First-principles data

DFT (PBEsol) gives silicon-vacancy-assisted migration of silicon-site phosphorus in CaF2-type cobalt disilicide (path: the lowest for long-range travel) (remark: not checked against measurements) an E$_{mig}$ of 2.07 eV, a ΔV$_m$ (> 0 if the migration barrier rises under compression) of 3.2 Å³, a strain derivative of the migration barrier for biaxial strain in the (001) plane (tensile positive), minimum over orientations of -186 meV/%, a strain derivative of the migration barrier for biaxial strain in the (001) plane (tensile positive), maximum over orientations of 48 meV/%, a smallest signed change in migration barrier per unit tensile strain over all orientations, uniaxial stress along [100] of -58 meV/% and a maximum strain derivative of the migration barrier over orientations, uniaxial stress along [100] (tensile strain positive) of 88 meV/%.
r2SCAN meta-GGA gives W migration by the interstitial mechanism in TiB2 (space group P6/mmm) (remark: not checked against measurements) a migration energy in the (001) plane of 1.67 eV, an upper limit on the migration energy for diffusion in all three dimensions of 2.43 eV, a ΔE (true interstitial − most stable form, on a host atom's site) of 0.98 eV and an activation energy for migration as a true interstitial, with no stop on a host atom's site of 0.69 eV.
DFT (PBEsol) gives As$_\text{i}$ diffusion in rutile tin dioxide (path: the lowest for long-range travel, charge +3) (remark: depends on the cell's size; not checked against measurements) an E$_{mig}$ of 1.38 eV.
HSE06 hybrid DFT predicts that C$_\text{i}$ diffusion in monoclinic hafnium oxide (space group P2$_1$/c) (path: the lowest for long-range travel within one plane, charge -2) (remark: not checked against measurements) has an E$_{mig}$ of 2.14 eV.